First-principles data

[scalar-relativistic LDA] isolated F⁰–Hf⁰ atom pair, lowest electronic state found, head-on collision, by centre-of-mass energy (remark: not checked against measurements): distance of closest approach r0 at E = 300 eV = 0.688 Å, distance of closest approach r0 at E = 1000 eV = 0.4894 Å, distance of closest approach r0 at E = 3000 eV = 0.335 Å
[scalar-relativistic Hartree-Fock] isolated Ge⁰–Cd⁰ atom pair, lowest electronic state found, head-on collision, by centre-of-mass energy (remark: not checked against measurements): distance of closest approach r0 at E = 1000 eV = 0.637 Å, distance of closest approach r0 at E = 3000 eV = 0.4589 Å
[scalar-relativistic LDA] isolated Zr⁰–Ba⁰ atom pair, lowest electronic state found, head-on collision, by centre-of-mass energy (remark: not checked against measurements): distance of closest approach r0 at E = 1 eV = 2.077 Å, distance of closest approach r0 at E = 3 eV = 1.978 Å, distance of closest approach r0 at E = 10 eV = 1.786 Å, distance of closest approach r0 at E = 30 eV = 1.546 Å, distance of closest approach r0 at E = 100 eV = 1.251 Å, distance of closest approach r0 at E = 300 eV = 0.972 Å
[scalar-relativistic PBE0] an isolated pair of neutral Li and Pb atoms, lowest electronic state found, head-on collision, by centre-of-mass energy (remark: not checked against measurements; lacks spin-orbit coupling, which matters here): distance of closest approach r0 at E = 1 eV = 1.827 Å, distance of closest approach r0 at E = 3 eV = 1.661 Å, distance of closest approach r0 at E = 10 eV = 1.374 Å, distance of closest approach r0 at E = 30 eV = 1.083 Å, distance of closest approach r0 at E = 100 eV = 0.800 Å
[scalar-relativistic Hartree-Fock] an isolated pair of neutral Sr and Tl atoms, lowest electronic state found, head-on collision, by centre-of-mass energy (remark: not checked against measurements; lacks spin-orbit coupling, which matters here): distance of closest approach r0 at E = 1 eV = 2.624 Å, distance of closest approach r0 at E = 3 eV = 2.316 Å, distance of closest approach r0 at E = 10 eV = 1.944 Å, distance of closest approach r0 at E = 30 eV = 1.599 Å, distance of closest approach r0 at E = 100 eV = 1.254 Å
[scalar-relativistic ωB97M-V] an isolated pair of neutral N and Te atoms, lowest electronic state found, head-on collision, by centre-of-mass energy (remark: not checked against measurements): distance of closest approach r0 at E = 1 eV = 1.503 Å, distance of closest approach r0 at E = 3 eV = 1.445 Å, distance of closest approach r0 at E = 10 eV = 1.323 Å, distance of closest approach r0 at E = 30 eV = 1.154 Å, distance of closest approach r0 at E = 100 eV = 0.910 Å, distance of closest approach r0 at E = 300 eV = 0.671 Å
[scalar-relativistic CCSD(T)] an isolated pair of neutral N and Sc atoms, lowest electronic state found, head-on collision, by centre-of-mass energy (remark: not checked against measurements; the basis may hold a barely bound electron too tightly): distance of closest approach r0 at E = 300 eV = 0.544 Å
[scalar-relativistic Hartree-Fock] isolated Ni⁰–Sb⁰ atom pair, lowest electronic state found, head-on collision, by centre-of-mass energy (remark: not checked against measurements): distance of closest approach r0 at E = 3000 eV = 0.4502 Å
[scalar-relativistic MP2] isolated Br⁰–Lu⁰ atom pair, lowest electronic state found, head-on collision, by centre-of-mass energy (remark: not checked against measurements): distance of closest approach r0 at E = 1 eV = 1.853 Å, distance of closest approach r0 at E = 3 eV = 1.792 Å, distance of closest approach r0 at E = 10 eV = 1.647 Å, distance of closest approach r0 at E = 30 eV = 1.437 Å, distance of closest approach r0 at E = 300 eV = 0.911 Å, distance of closest approach r0 at E = 1000 eV = 0.673 Å
[scalar-relativistic MP2] isolated S⁰–Co⁰ atom pair, lowest electronic state found, head-on collision, by centre-of-mass energy (remark: not checked against measurements): distance of closest approach r0 at E = 1 eV = 1.530 Å, distance of closest approach r0 at E = 3 eV = 1.462 Å, distance of closest approach r0 at E = 10 eV = 1.305 Å, distance of closest approach r0 at E = 100 eV = 0.874 Å, distance of closest approach r0 at E = 300 eV = 0.684 Å, distance of closest approach r0 at E = 1000 eV = 0.4703 Å
[scalar-relativistic Hartree-Fock] isolated Al⁰–Rh⁰ atom pair, lowest electronic state found, head-on collision, by centre-of-mass energy (remark: not checked against measurements): distance of closest approach r0 at E = 1000 eV = 0.518 Å, distance of closest approach r0 at E = 3000 eV = 0.3484 Å
[scalar-relativistic MP2] isolated K⁰–Tc⁰ atom pair, lowest electronic state found, head-on collision, by centre-of-mass energy (remark: not checked against measurements): distance of closest approach r0 at E = 3 eV = 1.915 Å, distance of closest approach r0 at E = 10 eV = 1.585 Å, distance of closest approach r0 at E = 30 eV = 1.326 Å, distance of closest approach r0 at E = 100 eV = 1.038 Å, distance of closest approach r0 at E = 300 eV = 0.806 Å, distance of closest approach r0 at E = 1000 eV = 0.568 Å
[scalar-relativistic CCSD(T)] an isolated pair of neutral As and Tc atoms, lowest electronic state found, head-on collision, by centre-of-mass energy (remark: not checked against measurements; less sure, as one determinant describes the pair poorly): distance of closest approach r0 at E = 100 eV = 1.107 Å
[scalar-relativistic CCSD(T)] an isolated pair of neutral Na and Y atoms, lowest electronic state found, head-on collision, by centre-of-mass energy (remark: not checked against measurements): distance of closest approach r0 at E = 1 eV = 2.383 Å, distance of closest approach r0 at E = 3 eV = 1.991 Å, distance of closest approach r0 at E = 10 eV = 1.606 Å, distance of closest approach r0 at E = 30 eV = 1.290 Å, distance of closest approach r0 at E = 100 eV = 0.950 Å, distance of closest approach r0 at E = 300 eV = 0.700 Å
[scalar-relativistic Hartree-Fock] isolated Se⁰–W⁰ atom pair, lowest electronic state found, head-on collision, by centre-of-mass energy (remark: not checked against measurements; lacks spin-orbit coupling, which matters here): distance of closest approach r0 at E = 1 eV = 1.939 Å, distance of closest approach r0 at E = 3 eV = 1.845 Å, distance of closest approach r0 at E = 10 eV = 1.665 Å, distance of closest approach r0 at E = 30 eV = 1.442 Å, distance of closest approach r0 at E = 100 eV = 1.164 Å, distance of closest approach r0 at E = 300 eV = 0.912 Å
[scalar-relativistic LDA] isolated H⁰–Ti⁰ atom pair, lowest electronic state found, head-on collision, by centre-of-mass energy (remark: not checked against measurements): distance of closest approach r0 at E = 1000 eV = 0.1411 Å, distance of closest approach r0 at E = 3000 eV = 0.0678 Å
[scalar-relativistic CCSD(T)] isolated Ne⁰–Ba⁰ atom pair, lowest electronic state found, head-on collision, by centre-of-mass energy (remark: not checked against measurements; the basis may hold a barely bound electron too tightly): distance of closest approach r0 at E = 3000 eV = 0.3402 Å
[scalar-relativistic CCSD(T)] isolated As⁰–Zr⁰ atom pair, lowest electronic state found, head-on collision, by centre-of-mass energy (remark: not checked against measurements): distance of closest approach r0 at E = 1 eV = 1.844 Å, distance of closest approach r0 at E = 3 eV = 1.773 Å, distance of closest approach r0 at E = 10 eV = 1.619 Å, distance of closest approach r0 at E = 30 eV = 1.398 Å, distance of closest approach r0 at E = 100 eV = 1.113 Å, distance of closest approach r0 at E = 300 eV = 0.854 Å
[scalar-relativistic MP2] isolated Si⁰–Pb⁰ atom pair, lowest electronic state found, head-on collision, by centre-of-mass energy (remark: not checked against measurements; less sure, as one determinant describes the pair poorly): distance of closest approach r0 at E = 1000 eV = 0.592 Å
[scalar-relativistic ωB97M-V] isolated Cu⁰–Pb⁰ atom pair, lowest electronic state found, head-on collision, by centre-of-mass energy (remark: not checked against measurements; lacks spin-orbit coupling, which matters here): distance of closest approach r0 at E = 1 eV = 1.932 Å, distance of closest approach r0 at E = 3 eV = 1.829 Å, distance of closest approach r0 at E = 10 eV = 1.638 Å, distance of closest approach r0 at E = 30 eV = 1.411 Å, distance of closest approach r0 at E = 100 eV = 1.150 Å, distance of closest approach r0 at E = 300 eV = 0.911 Å
[scalar-relativistic ωB97M-V] isolated Ta⁰–Pt⁰ atom pair, lowest electronic state found, head-on collision, by centre-of-mass energy (remark: not checked against measurements): distance of closest approach r0 at E = 300 eV = 0.993 Å, distance of closest approach r0 at E = 1000 eV = 0.766 Å, distance of closest approach r0 at E = 3000 eV = 0.582 Å
[scalar-relativistic ωB97M-V] isolated Cl⁰–Zr⁰ atom pair, lowest electronic state found, head-on collision, by centre-of-mass energy (remark: not checked against measurements): distance of closest approach r0 at E = 1000 eV = 0.541 Å, distance of closest approach r0 at E = 3000 eV = 0.3688 Å
[scalar-relativistic CCSD(T)] isolated B⁰–Co⁰ atom pair, lowest electronic state found, head-on collision, by centre-of-mass energy (remark: not checked against measurements): distance of closest approach r0 at E = 1 eV = 1.267 Å, distance of closest approach r0 at E = 3 eV = 1.191 Å, distance of closest approach r0 at E = 10 eV = 1.046 Å, distance of closest approach r0 at E = 30 eV = 0.873 Å, distance of closest approach r0 at E = 100 eV = 0.676 Å, distance of closest approach r0 at E = 300 eV = 0.4976 Å
[scalar-relativistic r2SCAN] isolated Kr⁰–Tc⁰ atom pair, lowest electronic state found, head-on collision, by centre-of-mass energy (remark: not checked against measurements): distance of closest approach r0 at E = 1000 eV = 0.643 Å, distance of closest approach r0 at E = 3000 eV = 0.4622 Å
[scalar-relativistic CCSD(T)] isolated La⁰–Hg⁰ atom pair, lowest electronic state found, head-on collision, by centre-of-mass energy (remark: not checked against measurements): distance of closest approach r0 at E = 1 eV = 2.517 Å, distance of closest approach r0 at E = 3 eV = 2.256 Å, distance of closest approach r0 at E = 10 eV = 1.926 Å, distance of closest approach r0 at E = 30 eV = 1.617 Å, distance of closest approach r0 at E = 100 eV = 1.299 Å, distance of closest approach r0 at E = 300 eV = 1.042 Å
[scalar-relativistic ωB97M-V] isolated He⁰–Ir⁰ atom pair, lowest electronic state found, head-on collision, by centre-of-mass energy (remark: not checked against measurements; lacks spin-orbit coupling, which matters here): distance of closest approach r0 at E = 1 eV = 1.571 Å, distance of closest approach r0 at E = 3 eV = 1.309 Å, distance of closest approach r0 at E = 10 eV = 1.092 Å, distance of closest approach r0 at E = 30 eV = 0.888 Å, distance of closest approach r0 at E = 100 eV = 0.662 Å
[scalar-relativistic r2SCAN] isolated Fe⁰–La⁰ atom pair, lowest electronic state found, head-on collision, by centre-of-mass energy (remark: not checked against measurements; r2SCAN's free La atom has a configuration that isn't the lowest in CCSD(T)): distance of closest approach r0 at E = 1 eV = 1.608 Å, distance of closest approach r0 at E = 3 eV = 1.551 Å, distance of closest approach r0 at E = 10 eV = 1.433 Å, distance of closest approach r0 at E = 30 eV = 1.269 Å, distance of closest approach r0 at E = 100 eV = 1.051 Å
[scalar-relativistic ωB97M-V] an isolated pair of neutral P and Ge atoms, lowest electronic state found, head-on collision, by centre-of-mass energy (remark: not checked against measurements): distance of closest approach r0 at E = 1000 eV = 0.4916 Å, distance of closest approach r0 at E = 3000 eV = 0.3253 Å
[scalar-relativistic r2SCAN] isolated Ti⁰–Cd⁰ atom pair, lowest electronic state found, head-on collision, by centre-of-mass energy (remark: not checked against measurements; r2SCAN's free Ti atom has a configuration that isn't the lowest in CCSD(T)): distance of closest approach r0 at E = 1 eV = 2.175 Å, distance of closest approach r0 at E = 3 eV = 1.967 Å, distance of closest approach r0 at E = 10 eV = 1.672 Å, distance of closest approach r0 at E = 30 eV = 1.386 Å, distance of closest approach r0 at E = 100 eV = 1.078 Å
[scalar-relativistic PBE0] an isolated pair of neutral Sn and Os atoms, lowest electronic state found, head-on collision, by centre-of-mass energy (remark: not checked against measurements): distance of closest approach r0 at E = 300 eV = 0.995 Å, distance of closest approach r0 at E = 1000 eV = 0.748 Å, distance of closest approach r0 at E = 3000 eV = 0.551 Å
[scalar-relativistic r2SCAN] isolated Mn⁰–Rb⁰ atom pair, lowest electronic state found, head-on collision, by centre-of-mass energy (remark: not checked against measurements): distance of closest approach r0 at E = 1 eV = 2.405 Å, distance of closest approach r0 at E = 3 eV = 1.996 Å, distance of closest approach r0 at E = 10 eV = 1.616 Å, distance of closest approach r0 at E = 30 eV = 1.324 Å, distance of closest approach r0 at E = 100 eV = 1.037 Å, distance of closest approach r0 at E = 300 eV = 0.805 Å
[scalar-relativistic MP2] isolated C⁰–Ga⁰ atom pair, lowest electronic state found, head-on collision, by centre-of-mass energy (remark: not checked against measurements): distance of closest approach r0 at E = 1000 eV = 0.3598 Å, distance of closest approach r0 at E = 3000 eV = 0.2198 Å